Calculated properties

Formula, Case, Theory, Remark, C_Q(¹⁷O) [MHz], EFG asymmetry parameter η
"amorphous mixed oxide of indium, gallium and zinc in the atomic proportions 4:1:1", "O atom (bonded to 4 In; 3.93 Å from the defect) at interstitial H (charge -1; as H on metal; nearest metals In at 1.9 Å, In at 2.1 Å, In at 2.9 Å, In at 3.0 Å and Zn at 3.4 Å)", DFT-r2SCAN, such values missed their lab check; a learned potential made the glass; usually not the lowest form at this charge, -2.74, 0.17